Simulation summary

We ran r2SCAN+rVV10 on a ScTaO$_{4}$(110) (P2/c)/PbS(110) (Fm$\bar{3}$m) junction and found that its ideal work of separation is 0.52 J/m2, its minimum distance across the interface d$_{min}$ is 2.42 Å and its dipole potential step across the interface is 0.14 eV.
We ran r2SCAN+rVV10 with HSE06 band edges on ZrB$_{2}$(10$\bar{1}$1) (P6/mmm) on CoSb$_{3}$(110) (Im$\bar{3}$) (remark: this method failed a lab check: a barrier's change between two metals on one substrate) and found that its Schottky barrier to the conduction band is 0.54 eV and its Schottky barrier to the valence band is 0.25 eV.
When Ge in place of Si at the interface of Er3Si5(0001) on Si(111) (1.3×10¹⁴ per cm²) is calculated with HSE (remark: an idealized interface; the same calculation in r2SCAN failed its lab check), the electron SBH is 0.17 eV and the p-type Schottky barrier height is 0.98 eV.
When R-3m Sb(0001) on I4/mcm TlInSe2(110) is calculated with r2SCAN+rVV10 (remark: this method failed a lab check: work of separation), the ideal work of separation is 0.28 J/m2.
When a MgF$_{2}$(110) (P4$_{2}$/mnm)/VN(100) (Fm$\bar{3}$m) junction is calculated with r2SCAN+rVV10 (remark: this method missed its lab check), the out-of-plane static ε$_{r}$ of the film is 5.39.
When Pnma Sb2S3(100) on P4/nmm SmSF(001) is calculated with r2SCAN+rVV10 with HSE06 band edges (remark: 4f levels left out), the valence band lineup (film measured from the substrate) is 0.83 eV and the conduction band lineup (film measured from the substrate) is 0.58 eV.
We ran r2SCAN with HSE06 band edges on BAs(110) covered by Au (remark: this method failed a lab check: a barrier's change between two contacts on one III–V crystal; this method failed a lab check: a barrier's change between two nitrides or other such compounds on Si or Ge) and found that its Schottky barrier to the conduction band is 1.30 eV and its Schottky barrier to the valence band is 0.46 eV.
When InP(110) (F$\bar{4}$3m)/ZnSnP$_{2}$(110) (I$\bar{4}$2d) is calculated with r2SCAN+rVV10 with HSE06 band edges (remark: not checked against measurements), the valence band lineup (film measured from the substrate) is -0.01 eV and the conduction band lineup (film measured from the substrate) is -0.34 eV.
When TiN(001)/In$_{0.5}$Ga$_{0.5}$As(001) interface with Be substituted for Ga or In (areal density 0.72 × 10¹⁴ cm⁻²) is calculated with r²SCAN (remark: the reference site may not be converged; an idealized interface; this method failed its lab check on Si and Ge), the segregation energy E$_{seg}$ from the In$_{0.5}$Ga$_{0.5}$As interior is -0.44 eV.
When Si(110) (Fd$\bar{3}$m)/Zn$_{2}$V$_{2}$O$_{7}$(021) (C2/m) is calculated with r2SCAN+rVV10 with HSE06 band edges, the valence band lineup (film measured from the substrate) is 2.45 eV and the conduction band lineup (film measured from the substrate) is 0.11 eV.
When an Al(111)/TaSi$_{2}$(11$\bar{2}$1) stack is calculated with r2SCAN+rVV10, the ideal work of separation is 2.64 J/m2, the work of adhesion (capped at twice the metal surface energy) is 2.06 J/m2, the equilibrium contact angle is 0 ° and the separation between the metal and substrate slabs is 1.94 Å.
We ran HSE06 with spin–orbit coupling on the junction between Hg$_{0.375}$Mg$_{0.625}$Te and Hg$_{0.625}$Mg$_{0.375}$Te on Cd$_{0.5625}$Mg$_{0.4375}$Te(001) and found that its conduction band lineup (second layer measured from the first layer) is -0.395 eV, its valence band lineup (first layer measured from the second layer) is -0.268 eV, its calculated band gap E$_{g}$ of the first layer is 1.446 eV and its calculated band gap E$_{g}$ of the second layer is 0.783 eV.
We ran HSE06 with spin–orbit coupling on the junction between InAs$_{0.125}$P$_{0.875}$ and In$_{0.5}$Ga$_{0.5}$As on InAs$_{0.125}$P$_{0.875}$(001) and found that its conduction band lineup (second layer measured from the first layer) is -0.239 eV, its valence band lineup (first layer measured from the second layer) is -0.383 eV, its calculated band gap E$_{g}$ of the first layer is 1.227 eV and its calculated band gap E$_{g}$ of the second layer is 0.604 eV.
We ran r2SCAN+rVV10 with HSE06 band edges on InSe(0001) (R3m)/SrHCl(001) (P4/nmm) and found that its valence band lineup (film measured from the substrate) is 1.30 eV and its conduction band lineup (film measured from the substrate) is -2.62 eV.
We ran r2SCAN+rVV10 on a PaN(111) (Fm$\bar{3}$m)/InSiTe$_{3}$(0001) (P$\bar{3}$1m) junction (remark: this method failed a lab check: work of separation) and found that its ideal work of separation is 2.06 J/m2.
When interstitial O at the TiSi(101)/Si(001) interface (areal density 1.69 × 10¹⁴ cm⁻²) is calculated with r²SCAN (remark: another sort of site lies lower; an idealized interface; this method failed its lab check), the electron SBH is 0.37 eV and the p-type Schottky barrier height is 0.41 eV.
When a TaB$_{2}$(10$\bar{1}$1) (P6/mmm)/HgIn(01$\bar{1}$2) (R$\bar{3}$m) junction is calculated with r2SCAN+rVV10, the ideal work of separation is 1.45 J/m2, the minimum distance across the interface d$_{min}$ is 2.37 Å and the contact potential difference Φ(film) − Φ(substrate) is 0.45 eV.
We ran r²SCAN on Mg on CdSe(0001) and found that its interfacial energy σ is -1.15 J/m2.
When CuAu(101) on Nb2O5(100) (B-type pentoxide structure) is calculated with r2SCAN+rVV10 (remark: this method failed a lab check: a work of adhesion's change between two substrates), the ideal work of separation is 0.85 J/m2, the work of adhesion (capped at twice the metal surface energy) is 0.85 J/m2 and the equilibrium contact angle is 113 °.
When a W(110)/IrO$_{2}$(100) stack is calculated with r2SCAN+rVV10, the separation between the metal and substrate slabs is 1.49 Å.
We ran r²SCAN on Co on top of SiO$_{2}$ (remark: a learned potential made the glass) and found that its effective work function (EWF) is 4.229 eV, its work function of the metal surface exposed by separating the interface is 4.458 eV and its work of adhesion W$_{ad}$ for rigid separation is 0.942 J/m2.
When a Sn(100)/Si$_{2}$N$_{2}$O(110) stack is calculated with r2SCAN+rVV10, the separation between the metal and substrate slabs is 2.30 Å.
We ran r2SCAN+rVV10 on monolayer PtTe2 on Pd(100) and found that its work of adhesion W$_{adh}$ for rigid separation is 2.103 J/m2, its sheet-to-surface distance is 2.194 Å, its WF of the contact is 5.171 eV and its shift of the vacuum level caused by the 2D overlayer is -0.442 eV.
When Pmc21 ScAlN2(010) [wurtzite (10-10)] on Fm-3m CaF2(111) is calculated with r2SCAN+rVV10 with HSE06 band edges, the valence band lineup (film measured from the substrate) is 5.32 eV and the conduction band lineup (film measured from the substrate) is 0.04 eV.